Formula; System; Theory; Remark; C_Q(¹⁷O) [MHz]
amorphous form of InGaZnO₄; "O atom (bonded to 2 In and 2 Zn; 3.98 Å from the defect) at interstitial H (charge -1; as a hydroxyl; nearest metals Zn at 2.4 Å, Zn at 2.5 Å, Ga at 2.5 Å, Ga at 2.5 Å and In at 2.8 Å)"; HSE06 on r2SCAN geometries; "such values missed their lab check; a learned potential made the glass; metals trap two of the electrons, and in HSE06 such forms are almost never as stable as charge +1"; 3.64